Computed values

| compound | system | theory | remark | lowest helium-ion bombardment energy capable of producing the threshold recoil [eV] | lowest neon-ion bombardment energy capable of producing the threshold recoil [eV] | lowest argon-ion bombardment energy capable of producing the threshold recoil [eV] | lowest krypton-ion bombardment energy capable of producing the threshold recoil [eV] | lowest xenon-ion bombardment energy capable of producing the threshold recoil [eV] | threshold incident electron energy E_th for knock-on ejection [keV] |
|---|---|---|---|---|---|---|---|---|---|
| H-passivated Si(110) (initially one H per top-layer Si) with HF added at a coverage of 2.4 nm⁻² | recoil ejection of H from the surface, kick along the outward normal to the H atom, which has 1 H-Si bond to the surface and lies 0.70 Å below the highest atom, 1.25 nm² cell at 0 K | r²SCAN molecular dynamics | this method missed its lab check on differences between elements' cohesive energies; from the kinematics of one elastic head-on hit from behind, so not a sputtering threshold | 5.90 | 20.9 | 39.5 | 80.7 | 125 | 1.74 |
| Si0.5Ge0.5(100)-(2×1), with one H on each dimer atom, then modified (added O: 6.5 per nm²) | recoil ejection of O from the surface, kick along the outward normal to the O atom, which has 1 O-Ge and 1 O-Si bonds to the surface and lies 1.23 Å below the highest atom, 1.22 nm² cell at 0 K | r²SCAN molecular dynamics | not checked against measurements; from the kinematics of one elastic head-on hit from behind, so not a sputtering threshold | 17.3 | 11.3 | 13.6 | 20.6 | 28.7 | 75.4 |
| Ge(100)-(2×1) with one SH and one H on each dimer, all SH on the same side of the dimer row | recoil ejection of H from the surface, kick along the outward normal to the H atom, which has 1 H-Ge bond to the surface and lies 0.89 Å below the highest atom, 1.28 nm² cell at 0 K | r²SCAN molecular dynamics | this method missed its lab check on differences between elements' cohesive energies; from the kinematics of one elastic head-on hit from behind, so not a sputtering threshold | 5.03 | 17.8 | 33.7 | 68.8 | 107 | 1.49 |
| surface obtained by adding 5.6 Br atoms per nm² to bare Cu(110) | recoil ejection of Br from the surface, kick along the outward normal to the Br atom, which has 2 Br-Cu bonds to the surface and is outermost, 0.72 nm² cell at 0 K | r²SCAN molecular dynamics | this method missed its lab check on differences between elements' cohesive energies; may be off, as the trajectory didn't conserve energy well; from the kinematics of one elastic head-on hit from behind, so not a sputtering threshold | 21.1 | 5.96 | 4.32 | 3.84 | 4.08 | 125 |
| surface obtained by adding 29.0 F atoms per nm² to bare Al(111) | recoil ejection of Al from the surface, kick along the outward normal to the Al atom, which has 6 Al-F and 3 Al-Al bonds to the surface and lies 0.98 Å below the highest atom, 0.83 nm² cell at 0 K | r²SCAN molecular dynamics | this method missed its lab check on differences between elements' cohesive energies; it probably has to squeeze past another atom; from the kinematics of one elastic head-on hit from behind, so not a sputtering threshold | 49.2 | 22.6 | 23.0 | 30.0 | 39.1 | 223 |
| bare Ag(100) surface | recoil ejection of Ag from the surface, kick along the outward normal to the Ag atom, which has 8 Ag-Ag bonds to the surface and is outermost, 1.33 nm² cell at 0 K | r²SCAN molecular dynamics | this method missed its lab check on differences between elements' cohesive energies; from the kinematics of one elastic head-on hit from behind, so not a sputtering threshold | 26.6 | 6.92 | 4.66 | 3.74 | 3.71 | 157 |
| non-crystalline Al2O3 with OH, rearranged, then with added HCl at an areal density of 3.6 nm⁻² | recoil ejection of Cl from the surface, kick along the outward normal to the Cl atom, which has no covalent bonds to the surface and is outermost, 1.11 nm² cell at 0 K | r²SCAN molecular dynamics | not checked against measurements; it's an ion on the surface but leaves neutral, so this includes moving an electron; a learned potential made the glass; from the kinematics of one elastic head-on hit from behind, so not a sputtering threshold | 18.2 | 7.18 | 6.66 | 7.95 | 9.92 | 97.9 |
| InP(100)-(2×2), ending in P dimers with one H each | recoil ejection of H from the surface, kick along the outward normal to the H atom, which has 1 H-P bond to the surface and is outermost, 1.39 nm² cell at 0 K | r²SCAN molecular dynamics | not checked against measurements; from the kinematics of one elastic head-on hit from behind, so not a sputtering threshold | 5.35 | 19.0 | 35.8 | 73.2 | 114 | 1.58 |
| Pt(111), with a quarter layer of O in fcc hollows (2×2) | recoil ejection of O from the surface, kick along the outward normal to the O atom, which has 3 O-Pt bonds to the surface and is outermost, 1.07 nm² cell at 0 K | r²SCAN molecular dynamics | this method missed its lab check on differences between elements' cohesive energies; from the kinematics of one elastic head-on hit from behind, so not a sputtering threshold | 6.74 | 4.37 | 5.28 | 8.01 | 11.1 | 30.5 |
| TiN(100) with each replaced N exchanged for 2 O, 5.6 per nm², starting from the bare surface | recoil ejection of O from the surface, kick along the outward normal to the O atom, which has 4 O-Ti bonds to the surface and lies 2.09 Å below the highest atom, 0.71 nm² cell at 0 K | r²SCAN molecular dynamics | not checked against measurements; from the kinematics of one elastic head-on hit from behind, so not a sputtering threshold | 16.5 | 10.7 | 13.0 | 19.7 | 27.3 | 72.1 |